Computed values

In2Al4PSb5 [Cm], -2.4% (001) biaxial strain by HSE06 hybrid DFT => a-axis lattice constant 22.13 angstrom, b 4.270 angstrom, lattice parameter c 7.655 angstrom, crystal density 4.742 g/cm3, average distance from each atom to its closest neighbor 2.570 angstrom, shortest bond length from P to its first coordination sphere 2.362 angstrom
GaAl4AsSb4 [Imm2], at a pressure of 4 GPa by PET-OMAD-S+D3(BJ) (machine-learned potential) => atomic volume 25.2 A^3/atom